DFT results

luzonite Ga3AlAs4, Li atom occupying a Ga lattice site, alloy with ordered site occupancies by HSE06 (remark: may be too deep; a less sure level) => (-/2-) thermodynamic transition level above the valence band edge 0.52 eV, (-/2-) thermodynamic transition level below the conduction band edge 1.15 eV
diamond-cubic Ge [#227], Ga on a lattice site adjacent to In on a lattice site, net magnetization 1 μB (q = -1), 0 μB (q = -2) by HSE06 (remark: the pair isn't bound at some charges) => (-/2-) thermodynamic transition level above the valence band edge 0.42 eV, (-/2-) thermodynamic transition level below the conduction band edge 0.38 eV
normal spinel MgAl2O4, Pd atom occupying a Mg lattice site by r2SCAN with HSE06 band edges (remark: less sure for a partly filled d or f shell; the host's gap may be too narrow) => (+/0) thermodynamic transition level above the valence band edge 2.64 eV, (+/0) thermodynamic transition level below the conduction band edge 4.54 eV, (0/-) thermodynamic transition level above the valence band edge 4.39 eV, (0/-) thermodynamic transition level below the conduction band edge 2.79 eV, (-/2-) thermodynamic transition level above the valence band edge 6.03 eV, (-/2-) thermodynamic transition level below the conduction band edge 1.15 eV
hexagonal La2O3 [#164], Hf atom occupying a La lattice site adjacent to an O vacancy, lowest formation energy configuration for each q by r²SCAN (remark: not checked against measurements) => (3+/2+) thermodynamic transition level above the valence band edge 3.23 eV, shift per unit pressure of the (+3/+2) defect level measured from the valence band edge, ET − EV -29 meV/GPa, pressure dependence of the (+3/+2) level depth below EC, d(EC − ET)/dP 31 meV/GPa
alpha-quartz SiO2, O vacancy adjacent to H in an interstitial position, net magnetization 0 μB (q = +3), 1 μB (q = +2) by r²SCAN (remark: one charge is never the lowest (negative U); the pair isn't bound at some charges; an unsure charge correction; this method missed its lab check) => (3+/2+) thermodynamic transition level above the valence band edge 2.28 eV, (3+/2+) thermodynamic transition level below the conduction band edge 4.33 eV
zinc blende CdTe, Si in an interstitial position by DD-RSH-CAM (remark: a lower state may be missing; spin-orbit coupling matters here, and is left out; this method missed its lab check) => (2+/0) thermodynamic transition level above the valence band edge 1.35 eV, (2+/0) thermodynamic transition level below the conduction band edge 0.61 eV
cubic Sc2O3, Mg atom occupying a Sc lattice site, at the Sc site with 6 O neighbors (average distance 2.12 Å), spin moment 2 μB in the +1 charge state and 1 μB in the 0 charge state by HSE06 (remark: the same atoms are lower as another defect; the host itself traps this carrier about as well) => (+/0) thermodynamic transition level above the valence band edge 0.52 eV, (+/0) thermodynamic transition level below the conduction band edge 5.19 eV
hafnium zirconium oxide HfZrO4 [#7], La atom occupying a Hf lattice site adjacent to a W atom occupying a Hf lattice site, ordered phase of the alloy, minimum-energy defect configuration at each q by HSE06 (remark: its two charges lie on unlike sites or axes; not checked against measurements) => (0/-) thermodynamic transition level above the valence band edge 3.72 eV, shift per unit pressure of the (0/-1) defect level measured from the valence band edge, ET − EV 13 meV/GPa, pressure dependence of the (0/-1) level depth below EC, d(EC − ET)/dP -2 meV/GPa
alpha-Al2O3 [R-3c], Zn on Al's site next to a vacancy of Al, in its lowest form at each charge by HSE06 (remark: the spin is unsure; not checked against measurements) => (-/2-) thermodynamic transition level above the valence band edge 1.81 eV, shift per unit pressure of the (-1/-2) defect level measured from the valence band edge, ET − EV 6 meV/GPa, pressure dependence of the (-1/-2) level depth below EC, d(EC − ET)/dP 46 meV/GPa
LiNbO3-type LiTaO3, Fe atom occupying a Li lattice site by r2SCAN with HSE06 band edges (remark: less sure for a partly filled d or f shell; the host's gap is unsure; this method missed its lab check) => (4+/2+) thermodynamic transition level above the valence band edge 1.36 eV, (4+/2+) thermodynamic transition level below the conduction band edge 4.08 eV, (2+/+) thermodynamic transition level above the valence band edge 3.31 eV, (2+/+) thermodynamic transition level below the conduction band edge 2.13 eV, (+/0) thermodynamic transition level above the valence band edge 4.62 eV, (+/0) thermodynamic transition level below the conduction band edge 0.82 eV
rutile SnO2, Ag atom occupying a Sn lattice site, net magnetization 1 μB (q = 0), 2 μB (q = -1) by DD-r2SCAN => (0/-) thermodynamic transition level above the valence band edge 1.74 eV, (0/-) thermodynamic transition level below the conduction band edge 2.25 eV
tetragonal SrTiO3 [I4/mcm], Co on Ti's site, net spin 1 μB at charge 0 and 2 μB at charge -1, in a metastable form at charge -1 by HSE06 (remark: the spin is unsure; a lower electronic state was found; depends on the cell's size; may include a distortion of the host itself) => (0/-) thermodynamic transition level above the valence band edge 1.13 eV, (0/-) thermodynamic transition level below the conduction band edge 2.22 eV
monoclinic HfO2 [#14], Mg atom occupying a Hf lattice site adjacent to a W atom occupying a Hf lattice site, lowest formation energy configuration for each q by DD-r2SCAN (remark: not checked against measurements) => (0/-) thermodynamic transition level above the valence band edge 3.65 eV, shift per unit pressure of the (0/-1) defect level measured from the valence band edge, ET − EV 20 meV/GPa, pressure dependence of the (0/-1) level depth below EC, d(EC − ET)/dP -12 meV/GPa
interstitial O in amorphous Ga2O3, at a site where it rests at charge 0 as a peroxide ion, with O bonded to Ga at 1.93 Å, Ga at 1.95 Å, and O bonded to Ga at 1.93 Å by r²SCAN (remark: a learned potential made the glass; not checked against measurements, and a related check on crystals missed; one site in one model; includes a lasting rearrangement of the glass) => (0/2-) thermodynamic transition level above the valence band edge 1.16 eV
Zn4SeS3 [#215], N in an interstitial position, alloy with ordered site occupancies by HSE06 (remark: a lower state may be missing; the host's gap may be too narrow; this method missed its lab check) => (+/0) thermodynamic transition level above the valence band edge 0.95 eV, (+/0) thermodynamic transition level below the conduction band edge 2.09 eV, (0/-) thermodynamic transition level above the valence band edge 2.09 eV, (0/-) thermodynamic transition level below the conduction band edge 0.95 eV
B4 ZnO, Cu atom occupying a Zn lattice site adjacent to an O vacancy, net magnetization 1 μB (q = +2), 0 μB (q = +1) by HSE06 => (2+/+) thermodynamic transition level above the valence band edge 1.63 eV, (2+/+) thermodynamic transition level below the conduction band edge 0.92 eV